{"compound": "Co3MoNi4(1 0 0)", "space_group": "#139", "system": "thickness t = 6.9 Å", "method": "PBEsol", "remark": "doubtful", "net magnetization [Bohr magnetons per atom]": 0.5}